Relaxed structures from a DFT study of these cases:
- As on Ga's site with added H near the interface of Al2O3 on cation-terminated In0.5Ga0.5As(001)
- As on Ga's site near the interface of Al2O3 on cation-terminated In0.5Ga0.5As(001)

They can include metastable forms and reference structures, such as a clean host or a free molecule. Learned potentials proposed many of the starting structures, and made any amorphous part.

A periodic cell (Al58As49Ga27H3In28O98, charge +2, net moment 1 μB), relaxed in r2SCAN:
263
Lattice="11.849 0 0 0 11.7451 0 0.4268 0.5867 31.418" pbc="T T T"
In 0.455 0.145 0.018
Ga 9.112 3.166 0.092
O 7.909 10.677 0.098
Ga 2.65 3.345 0.201
In 11.469 6.64 0.248
In 6.141 0.105 0.429
Ga 9 9.347 0.79
Ga 2.928 9.216 0.853
As 4.373 4.791 1.487
As 10.262 4.776 1.649
As 7.653 1.848 1.658
As 7.528 7.572 1.663
As 1.648 1.711 1.793
As 1.558 7.52 1.835
As 10.562 10.827 1.885
As 4.428 10.692 2.011
In 5.915 3.318 3.029
In 11.89 3.268 3.093
Ga 8.893 6.229 3.146
Ga 9.027 0.41 3.209
Ga 3.115 6.129 3.17
In 6.017 9.016 3.261
In 0.093 9.165 3.311
Ga 2.948 0.395 3.353
As 7.508 4.812 4.544
As 4.403 1.852 4.642
As 1.688 4.677 4.612
As 7.663 10.576 4.64
As 10.305 1.892 4.708
As 10.31 7.637 4.687
As 4.339 7.658 4.715
As 1.667 10.599 4.824
In 5.955 0.274 6.008
Ga 8.939 3.475 5.974
Ga 3.03 3.262 6.13
In 0.112 6.166 6.104
In 5.966 6.194 6.143
In 11.875 0.388 6.198
Ga 3.051 9.136 6.234
Ga 8.94 9.089 6.164
As 7.256 2.215 7.183
As 1.725 1.764 7.636
As 10.347 4.702 7.598
As 4.337 4.759 7.615
As 1.675 7.63 7.635
As 7.612 7.609 7.636
As 10.388 10.496 7.714
As 4.483 10.587 7.65
H 8.194 1.382 8.054
Ga 3.086 0.285 9.102
In 11.91 3.177 9.072
In 5.914 3.341 9.107
Ga 9.004 6.145 9.091
Ga 3.005 6.167 9.104
In 6.029 9.063 9.121
In 0.125 9.027 9.192
As 9.013 11.8 9.332
As 4.469 1.726 10.566
As 1.669 4.654 10.563
As 7.665 4.657 10.553
As 4.454 7.546 10.586
As 10.388 7.521 10.619
As 1.74 10.532 10.568
As 10.446 1.603 10.67
As 7.69 10.343 10.773
Ga 3.069 3.202 12.01
Ga 8.998 3.181 12.049
Ga 3.058 9.009 12.008
In 6.093 0.302 12.073
In 6.089 6.105 12.099
In 11.99 6.084 12.143
Ga 9.076 8.872 12.207
In 0.205 11.896 12.194
As 4.451 10.476 13.373
As 1.718 1.808 13.522
As 7.667 1.784 13.536
As 4.442 4.632 13.496
As 10.392 4.585 13.571
As 1.705 7.624 13.573
As 10.373 10.43 13.572
As 7.678 7.494 13.667
Ga 3.138 11.996 14.782
In 6.025 9.114 14.945
Ga 9.036 12.008 14.945
In 5.992 3.187 15.05
Ga 3.091 6.103 14.966
Ga 9.06 5.994 15.143
In 11.968 3.181 15.159
In 11.866 8.945 15.157
As 1.66 10.696 16.225
As 7.485 10.756 16.326
As 4.537 1.457 16.36
As 4.528 7.543 16.408
As 10.411 1.546 16.532
As 1.799 4.701 16.504
As 7.67 4.506 16.577
As 10.411 7.399 16.729
Ga 2.944 9.051 17.442
Ga 8.793 9.107 17.527
Ga 3.097 2.9 17.655
In 6.456 6.435 17.828
Ga 8.916 2.792 18.041
In 0.479 0.455 18.068
O 1.544 8.019 18.149
In 6.109 0.395 18.341
In 0.564 6.185 18.359
O 7.401 8.17 18.399
O 1.641 2.125 18.593
O 7.883 1.48 18.94
O 4.364 3.343 18.944
H 9.7 3.693 19.025
O 2.837 10.034 19.097
O 8.771 10.18 19.123
O 3.372 6.03 19.511
O 4.343 0.715 19.599
Al 1.368 8.996 19.597
O 5.757 10.275 19.667
O 0.761 4.623 19.784
Al 4.59 4.85 19.797
O 6.08 5.844 19.8
Al 7.25 9.311 19.774
O 11.513 9.339 19.817
O 11.698 11.764 19.983
Al 1.179 2.951 20.089
Al 10.217 10.657 20.143
Al 4.061 10.802 20.162
O 11.836 6.965 20.473
Al 4.405 2.255 20.593
Al 8.044 1.481 20.769
O 11.486 2.508 20.812
O 6.303 2.21 20.891
O 2.293 8.331 20.947
Al 3.125 6.825 21.004
O 9.605 0.497 21.121
O 2.634 2.936 21.094
O 7.222 8.223 21.198
Al 0.496 5.518 21.271
Al 11.033 8.346 21.336
O 4.783 4.032 21.378
Al 6.228 6.728 21.374
O 9.618 9.546 21.411
O 8.595 3.108 21.497
Al 11.449 0.866 21.664
O 3.224 10.623 21.802
Al 10.322 3.297 21.941
Al 6.736 3.698 21.91
O 7.37 11.927 21.922
O 2.16 5.672 22.002
O 4.58 6.94 21.986
O 4.336 1.194 22.173
O 10.989 4.916 22.238
O 1.283 0.933 22.391
Al 3.101 4.085 22.448
O 6.959 5.446 22.359
O 9.925 7.396 22.464
Al 8.526 8.562 22.501
O 0.365 9.067 22.514
Al 2.184 9.257 22.472
Al 6.013 1.088 22.623
Al 9.003 11.502 22.821
Al 2.901 12.105 22.831
O 10.884 11.451 23.044
O 11.041 2.311 23.233
O 6.543 2.703 23.357
Al 10.308 6.039 23.493
O 1.631 3.758 23.606
O 2.907 8.108 23.636
O 4.19 4.758 23.7
O 8.576 9.971 23.673
Al 1.083 2.067 23.798
Al 3.829 6.566 23.809
O 7.626 7.695 23.828
Al 11.834 10.232 23.819
O 8.853 1.188 23.947
Al 7.303 5.995 24.045
O 1.822 10.346 24.063
O 8.978 5.183 24.237
O 6.193 0.469 24.383
O 2.829 1.302 24.359
O 11.783 6.373 24.436
Al 7.348 1.793 24.612
Al 1.211 5.119 24.73
O 5.306 6.81 24.738
Al 10.34 1.681 24.888
Al 8.192 8.946 25.099
Al 2.429 8.993 25.099
O 12.118 1.465 25.234
Al 5.067 4.667 25.247
O 11.044 9.56 25.236
O 6.829 4.792 25.252
O 2.659 5.949 25.255
O 6.372 9.55 25.39
O 9.489 7.571 25.551
Al 8.563 4.148 25.706
Al 11.426 7.78 25.702
O 10.259 3.361 25.769
Al 3.717 1.477 25.886
Al 5.416 8.164 25.891
Al 6.093 11.228 25.855
O 4.653 3.039 25.971
O 7.848 2.531 26.083
O 1.269 8.325 26.214
O 3.752 8.767 26.221
O 9.769 0.503 26.257
O 1.059 4.315 26.311
O 4.589 11.814 26.545
O 8.607 9.706 26.699
Al 10.302 10.514 26.693
Al 0.757 1.062 26.844
O 4.558 5.371 26.914
Al 2.643 5.118 27.022
O 11.158 6.579 27.047
O 2.413 1.507 27.123
Al 11.436 3.678 27.077
Al 9.394 6.658 27.054
O 6.588 7.483 27.086
O 12.113 11.187 27.061
O 6.96 12.056 27.205
Al 8.478 1.271 27.349
O 8.757 5.039 27.257
Al 2.615 8.109 27.599
Al 4.882 3.675 27.739
O 11.568 2.088 27.872
O 1.938 6.463 27.987
Al 7.645 8.84 28.037
Al 5.616 6.343 28.128
O 3.126 3.825 28.217
O 10.831 9.462 28.208
Al 5.419 12.117 28.343
Al 12.125 6.218 28.44
O 4.178 7.576 28.417
O 4.932 2.105 28.476
O 6.298 4.62 28.481
O 8.878 7.468 28.47
O 6.078 9.727 28.452
O 8.858 2.659 28.553
Al 12.212 10.434 28.62
Al 8.043 4.217 28.714
O 11.75 4.511 28.678
O 1.961 9.537 28.698
Al 3.098 1.971 28.751
O 9.24 12.04 28.787
O 3.716 11.919 29.146
Al 10.518 1.459 29.204
Al 5.202 8.584 29.432
Al 10.006 8.485 29.454
O 8.445 9.502 29.541
O 6.197 7.131 29.744
O 11.442 7.192 29.675
O 11.731 11.8 29.713
Al 3.026 10.491 29.759
Al 8.07 11.167 29.757
O 6.516 12.041 29.824
O 1.74 2.163 29.923
Al 0.638 3.557 30.001
O 8.338 4.759 30.435
O 10.896 2.702 30.576
O 4.186 9.404 30.591
H 4.154 3.291 30.693
O 1.477 4.686 31.055
O 10.497 8.85 31.171
O 2.142 10.812 31.252
In 6.967 6.235 31.411

A periodic cell (Al58As49Ga27H3In28O98, charge +2, net moment 1 μB), relaxed in r2SCAN:
263
Lattice="11.849 0 0 0 11.7451 0 0.4268 0.5867 31.418" pbc="T T T"
In 0.484 0.117 0.021
In 6.549 5.605 0.001
Ga 9.122 3.122 0.082
O 7.854 10.565 0.136
Ga 2.68 3.299 0.213
In 11.454 6.6 0.26
In 6.122 0.053 0.437
Ga 2.922 9.166 0.849
Ga 8.972 9.256 0.828
As 4.413 4.729 1.526
As 7.65 1.805 1.631
As 10.272 4.717 1.659
As 1.727 1.646 1.816
As 7.559 7.43 1.76
As 1.566 7.462 1.832
As 10.563 10.772 1.846
As 4.433 10.623 2.017
In 0.126 3.261 3.044
Ga 9.004 0.338 3.146
In 5.976 3.279 3.077
Ga 3.141 6.086 3.175
In 6.009 8.936 3.25
Ga 8.907 6.048 3.267
In 0.1 9.126 3.284
Ga 3.032 0.343 3.407
As 10.356 1.817 4.59
As 1.723 4.644 4.632
As 7.645 10.533 4.593
As 4.499 1.816 4.721
As 4.368 7.58 4.739
As 10.32 7.603 4.68
As 7.601 4.558 4.754
As 1.695 10.533 4.804
In 6.016 0.181 6.089
In 0.087 0.389 6.121
In 6.025 6.112 6.145
In 0.141 6.163 6.085
Ga 8.919 9.067 6.108
Ga 3.08 3.237 6.151
Ga 3.048 9.069 6.218
Ga 9.11 3.163 6.279
H 10.35 2.086 7.035
As 1.715 1.781 7.624
As 4.413 4.693 7.641
As 7.586 7.641 7.619
As 4.408 10.568 7.641
As 10.339 10.577 7.602
As 7.55 1.721 7.655
As 10.357 4.801 7.65
As 1.665 7.62 7.65
In 11.944 3.264 9.04
Ga 3.051 0.304 9.092
As 8.966 0.276 9.118
Ga 3.043 6.152 9.098
Ga 8.973 6.226 9.101
In 5.971 9.076 9.078
In 11.93 9.087 9.143
In 5.969 3.255 9.176
As 10.365 1.75 10.58
As 4.38 1.764 10.591
As 1.659 4.721 10.578
As 7.621 4.742 10.556
As 4.421 7.59 10.588
As 10.346 7.618 10.605
As 1.683 10.579 10.55
As 7.59 10.559 10.595
Ga 3.019 3.267 12.024
Ga 8.935 3.283 12.047
Ga 3.01 9.058 11.986
In 11.963 0.226 12.115
In 6.024 0.386 12.082
In 6.041 6.168 12.107
In 11.952 6.166 12.119
Ga 9.016 9.057 12.084
As 4.407 10.518 13.36
As 1.638 1.86 13.49
As 7.631 1.851 13.527
As 4.409 4.679 13.505
As 10.319 10.516 13.539
As 10.366 4.656 13.552
As 7.646 7.628 13.582
As 1.671 7.68 13.567
Ga 3.076 0.305 14.746
Ga 8.996 0.329 14.932
In 5.989 9.171 14.933
Ga 3.057 6.153 14.955
In 5.955 3.234 15.058
Ga 9.024 6.099 15.084
In 11.817 9.009 15.116
In 11.927 3.243 15.151
As 1.625 10.733 16.207
As 4.499 1.479 16.338
As 7.464 10.8 16.322
As 4.505 7.584 16.395
As 10.381 1.598 16.524
As 7.657 4.575 16.537
As 1.78 4.738 16.499
As 10.388 7.452 16.703
Ga 2.915 9.086 17.42
Ga 8.769 9.141 17.509
Ga 3.08 2.925 17.638
In 6.43 6.47 17.815
In 0.451 0.489 18.047
Ga 8.89 2.839 18.031
O 1.528 8.043 18.139
In 6.096 0.415 18.32
In 0.55 6.208 18.352
O 7.383 8.199 18.386
O 1.627 2.147 18.578
O 7.871 1.512 18.929
O 4.356 3.352 18.931
H 9.652 3.753 19.022
O 2.827 10.054 19.086
O 8.764 10.196 19.118
O 3.371 6.036 19.503
O 4.34 0.725 19.589
Al 1.369 9.014 19.593
O 5.75 10.286 19.669
O 0.753 4.632 19.776
Al 4.589 4.856 19.786
O 6.078 5.853 19.789
Al 7.243 9.325 19.772
O 11.513 9.349 19.824
O 11.689 11.775 19.964
Al 1.173 2.963 20.081
Al 10.213 10.661 20.135
Al 4.058 10.811 20.152
O 11.825 6.968 20.464
Al 4.402 2.262 20.583
Al 8.043 1.485 20.759
O 11.484 2.513 20.812
O 6.301 2.212 20.892
O 2.294 8.336 20.938
Al 3.123 6.827 20.998
O 9.604 0.501 21.117
O 2.63 2.938 21.084
O 7.22 8.226 21.193
Al 0.489 5.523 21.264
Al 11.031 8.351 21.333
O 4.78 4.035 21.367
Al 6.228 6.728 21.366
O 9.612 9.55 21.405
O 8.594 3.108 21.499
Al 11.449 0.866 21.653
O 3.223 10.625 21.796
Al 10.322 3.298 21.944
Al 6.738 3.697 21.91
O 7.372 11.929 21.918
O 2.156 5.672 21.995
O 4.579 6.936 21.982
O 4.334 1.199 22.165
O 10.989 4.918 22.238
O 1.282 0.931 22.385
Al 3.099 4.085 22.438
O 6.957 5.446 22.354
O 9.928 7.399 22.463
Al 8.525 8.56 22.495
O 0.368 9.061 22.512
Al 2.187 9.254 22.469
Al 6.012 1.089 22.615
Al 9.006 11.497 22.814
Al 2.903 12.107 22.82
O 10.889 11.445 23.035
O 11.041 2.309 23.236
O 6.547 2.699 23.357
Al 10.307 6.041 23.494
O 1.634 3.751 23.603
O 2.912 8.1 23.631
O 4.192 4.749 23.694
O 8.58 9.967 23.671
Al 1.08 2.062 23.794
Al 3.838 6.559 23.804
O 7.634 7.689 23.827
Al 11.837 10.226 23.815
O 8.857 1.173 23.954
Al 7.298 5.99 24.045
O 1.824 10.335 24.064
O 8.979 5.176 24.236
O 6.192 0.463 24.378
O 2.83 1.29 24.357
O 11.789 6.365 24.435
Al 7.351 1.784 24.61
Al 1.216 5.11 24.728
O 5.319 6.802 24.729
Al 10.343 1.671 24.893
Al 8.205 8.937 25.095
Al 2.435 8.982 25.096
O 12.121 1.451 25.231
Al 5.071 4.642 25.239
O 6.831 4.777 25.248
O 11.051 9.549 25.233
O 2.667 5.939 25.253
O 6.384 9.539 25.394
O 9.502 7.557 25.546
Al 8.567 4.135 25.702
Al 11.437 7.767 25.7
O 10.265 3.348 25.774
Al 6.102 11.218 25.849
Al 3.723 1.456 25.88
Al 5.428 8.151 25.889
O 4.659 3.017 25.967
O 7.853 2.516 26.084
O 1.278 8.312 26.214
O 3.762 8.75 26.216
O 9.779 0.49 26.273
O 1.066 4.302 26.309
O 4.598 11.796 26.546
O 8.621 9.689 26.698
Al 10.314 10.496 26.693
Al 0.767 1.043 26.838
O 4.567 5.35 26.907
Al 2.653 5.1 27.017
Al 9.406 6.639 27.047
O 11.17 6.561 27.046
O 2.423 1.484 27.123
Al 11.447 3.661 27.081
O 6.598 7.465 27.086
O 12.124 11.168 27.056
O 6.97 12.039 27.206
O 8.762 5.025 27.253
Al 8.485 1.256 27.36
Al 2.631 8.089 27.593
Al 4.891 3.655 27.734
O 11.585 2.069 27.874
O 1.953 6.445 27.985
Al 7.659 8.82 28.033
Al 5.628 6.321 28.125
O 3.134 3.804 28.214
O 10.846 9.442 28.212
Al 5.433 12.098 28.343
Al 12.14 6.201 28.437
O 4.194 7.555 28.413
O 4.943 2.086 28.475
O 8.869 2.646 28.549
O 6.307 4.6 28.479
O 8.89 7.444 28.465
O 6.094 9.703 28.462
Al 12.233 10.412 28.613
Al 3.111 1.948 28.748
Al 8.053 4.199 28.71
O 11.772 4.492 28.686
O 1.981 9.517 28.69
O 9.242 12.027 28.822
Al 10.545 1.426 29.206
O 3.732 11.897 29.151
Al 5.218 8.555 29.436
Al 10.017 8.458 29.452
O 8.463 9.476 29.533
O 11.464 7.175 29.677
O 11.759 11.776 29.709
O 6.205 7.098 29.754
Al 3.044 10.464 29.756
Al 8.075 11.132 29.778
O 6.528 12.021 29.828
O 1.762 2.138 29.932
Al 0.66 3.534 30.007
O 8.353 4.731 30.435
O 10.917 2.672 30.576
O 4.2 9.375 30.593
H 4.182 3.278 30.683
O 1.498 4.639 31.087
O 10.468 8.785 31.187
O 2.15 10.772 31.247

A periodic cell (Al58As49Ga27H3In28O98, charge +2, net moment 1 μB), relaxed in r2SCAN:
263
Lattice="11.849 0 0 0 11.7451 0 0.4268 0.5867 31.418" pbc="T T T"
In 0.479 0.124 0.023
Ga 9.118 3.133 0.081
O 7.853 10.582 0.133
Ga 2.672 3.308 0.21
In 11.45 6.617 0.263
In 6.117 0.062 0.439
Ga 8.975 9.277 0.825
Ga 2.918 9.178 0.851
As 4.396 4.753 1.505
As 7.655 1.811 1.629
As 10.273 4.725 1.657
As 7.551 7.456 1.743
As 1.718 1.66 1.817
As 1.553 7.49 1.847
As 10.558 10.788 1.852
As 4.42 10.639 2.026
In 5.954 3.281 3.032
In 0.1 3.244 3.061
Ga 9.028 0.369 3.167
Ga 3.128 6.1 3.169
Ga 8.903 6.076 3.239
In 6.005 8.953 3.249
In 0.093 9.16 3.309
Ga 3.011 0.36 3.419
As 10.317 1.869 4.632
As 1.723 4.645 4.621
As 7.656 10.537 4.59
As 4.525 1.812 4.707
As 7.524 4.63 4.697
As 4.332 7.62 4.73
As 10.325 7.595 4.677
As 1.645 10.599 4.853
In 6.046 0.191 6.099
Ga 3.129 3.264 6.109
Ga 9.013 3.269 6.133
In 0.139 6.145 6.091
In 5.983 6.159 6.144
Ga 8.91 9.045 6.094
In 11.869 0.475 6.227
Ga 3.021 9.102 6.226
As 7.625 1.725 7.624
H 10.995 1.71 7.56
As 1.856 1.781 7.637
As 4.435 4.686 7.649
As 10.355 4.721 7.601
As 1.674 7.604 7.646
As 7.607 7.61 7.622
As 4.447 10.546 7.639
As 10.335 10.515 7.615
In 11.938 3.169 8.996
Ga 3.119 0.262 9.117
As 8.989 0.251 9.119
Ga 3.04 6.128 9.101
Ga 9.001 6.165 9.077
In 5.994 9.043 9.083
In 6.014 3.222 9.15
In 11.948 9.052 9.156
As 1.699 10.562 10.55
As 10.375 1.718 10.607
As 4.417 1.759 10.594
As 1.634 4.685 10.551
As 7.635 4.719 10.554
As 4.425 7.567 10.585
As 10.35 7.578 10.595
As 7.6 10.546 10.593
Ga 3.019 3.256 12.005
Ga 3.021 9.039 11.986
In 6.042 0.368 12.091
Ga 8.943 3.267 12.055
In 6.048 6.147 12.101
In 11.961 6.139 12.113
Ga 9.024 9.029 12.073
In 11.981 11.943 12.129
As 4.415 10.503 13.359
As 1.653 1.846 13.486
As 7.644 1.834 13.536
As 4.412 4.66 13.495
As 10.327 10.486 13.536
As 10.374 4.64 13.557
As 7.651 7.609 13.578
As 1.677 7.659 13.561
Ga 3.086 0.29 14.745
Ga 9.008 0.305 14.931
In 5.997 9.154 14.931
Ga 3.065 6.137 14.951
In 5.957 3.218 15.055
Ga 9.029 6.083 15.084
In 11.826 8.986 15.116
In 11.936 3.224 15.15
As 1.629 10.72 16.203
As 4.502 1.467 16.34
As 7.468 10.787 16.319
As 4.509 7.57 16.393
As 10.388 1.58 16.523
As 7.657 4.562 16.534
As 1.785 4.726 16.496
As 10.39 7.437 16.704
Ga 2.918 9.075 17.418
Ga 8.773 9.131 17.509
Ga 3.081 2.916 17.638
In 6.434 6.46 17.814
In 0.458 0.477 18.049
Ga 8.893 2.825 18.025
O 1.529 8.034 18.137
In 6.097 0.406 18.32
In 0.553 6.198 18.349
O 7.385 8.189 18.386
O 1.628 2.138 18.579
O 7.871 1.503 18.927
O 4.356 3.347 18.93
H 9.659 3.738 19.014
O 2.827 10.046 19.083
O 8.764 10.189 19.116
O 3.369 6.032 19.502
O 4.34 0.719 19.589
Al 1.367 9.007 19.589
O 5.75 10.28 19.665
O 0.753 4.627 19.774
Al 4.587 4.852 19.785
O 6.077 5.848 19.788
Al 7.243 9.318 19.769
O 11.512 9.344 19.82
O 11.69 11.77 19.966
Al 1.173 2.957 20.08
Al 10.212 10.657 20.134
Al 4.056 10.806 20.151
O 11.826 6.965 20.462
Al 4.401 2.258 20.582
Al 8.041 1.482 20.758
O 11.483 2.51 20.811
O 6.3 2.209 20.889
O 2.292 8.332 20.937
Al 3.122 6.824 20.996
O 9.603 0.497 21.115
O 2.629 2.935 21.084
O 7.219 8.223 21.192
Al 0.489 5.519 21.261
Al 11.03 8.347 21.33
O 4.78 4.032 21.366
Al 6.226 6.725 21.364
O 9.612 9.546 21.403
O 8.593 3.105 21.495
Al 11.448 0.864 21.653
O 3.221 10.623 21.794
Al 10.32 3.295 21.942
Al 6.736 3.695 21.907
O 7.37 11.928 21.917
O 2.155 5.669 21.994
O 4.577 6.935 21.98
O 4.333 1.196 22.165
O 10.988 4.915 22.235
O 1.28 0.93 22.385
Al 3.098 4.083 22.438
O 6.956 5.444 22.352
O 9.926 7.395 22.461
Al 8.523 8.558 22.494
O 0.366 9.06 22.51
Al 2.185 9.252 22.466
Al 6.011 1.087 22.615
Al 9.004 11.497 22.813
Al 2.901 12.105 22.821
O 10.886 11.444 23.034
O 11.038 2.308 23.235
O 6.545 2.699 23.355
Al 10.307 6.038 23.491
O 1.632 3.751 23.602
O 2.909 8.1 23.629
O 4.19 4.75 23.693
O 8.578 9.966 23.669
Al 1.079 2.061 23.794
Al 3.834 6.559 23.801
O 7.63 7.688 23.825
Al 11.834 10.225 23.813
O 8.855 1.174 23.953
Al 7.301 5.988 24.041
O 1.822 10.336 24.061
O 8.978 5.175 24.233
O 6.191 0.464 24.379
O 2.828 1.291 24.356
O 11.786 6.365 24.435
Al 7.349 1.785 24.609
Al 1.213 5.11 24.727
O 5.311 6.801 24.731
Al 10.341 1.672 24.892
Al 8.2 8.937 25.094
Al 2.432 8.983 25.094
O 12.118 1.453 25.231
Al 5.068 4.652 25.239
O 6.829 4.78 25.247
O 11.048 9.551 25.232
O 2.664 5.939 25.253
O 6.38 9.541 25.392
O 9.498 7.558 25.545
Al 8.564 4.137 25.702
Al 11.434 7.769 25.699
O 10.262 3.35 25.773
Al 6.098 11.22 25.85
Al 3.72 1.462 25.88
Al 5.423 8.153 25.887
O 4.655 3.025 25.966
O 7.85 2.518 26.083
O 1.274 8.314 26.212
O 3.758 8.754 26.215
O 9.775 0.493 26.273
O 1.062 4.304 26.309
O 4.594 11.801 26.544
O 8.616 9.692 26.696
Al 10.31 10.499 26.692
Al 0.763 1.047 26.839
O 4.563 5.356 26.91
Al 2.648 5.103 27.018
Al 9.401 6.644 27.048
O 11.166 6.567 27.048
O 2.419 1.49 27.122
Al 11.442 3.665 27.081
O 6.593 7.47 27.085
O 12.12 11.172 27.057
O 6.966 12.042 27.206
O 8.758 5.029 27.252
Al 8.481 1.259 27.359
Al 2.625 8.094 27.593
Al 4.887 3.66 27.734
O 11.581 2.073 27.874
O 1.947 6.449 27.985
Al 7.653 8.826 28.032
Al 5.622 6.327 28.125
O 3.13 3.809 28.215
O 10.84 9.448 28.212
Al 5.427 12.102 28.343
Al 12.135 6.207 28.44
O 4.188 7.561 28.414
O 4.939 2.09 28.473
O 8.866 2.651 28.548
O 6.303 4.605 28.479
O 8.885 7.45 28.465
O 6.087 9.71 28.459
Al 12.227 10.418 28.614
Al 3.106 1.953 28.748
Al 8.049 4.205 28.709
O 11.766 4.497 28.684
O 1.974 9.521 28.691
O 9.236 12.033 28.82
O 3.726 11.902 29.149
Al 10.537 1.433 29.206
Al 5.212 8.563 29.435
Al 10.011 8.466 29.452
O 8.455 9.483 29.533
O 11.459 7.181 29.679
O 11.752 11.782 29.71
O 6.202 7.108 29.75
Al 3.038 10.47 29.756
Al 8.068 11.14 29.776
O 6.52 12.026 29.83
O 1.756 2.142 29.932
Al 0.654 3.539 30.005
O 8.35 4.741 30.432
O 10.912 2.679 30.575
O 4.195 9.382 30.595
H 4.175 3.274 30.689
O 1.493 4.647 31.08
O 10.466 8.799 31.185
O 2.145 10.779 31.246
In 6.976 6.204 31.414
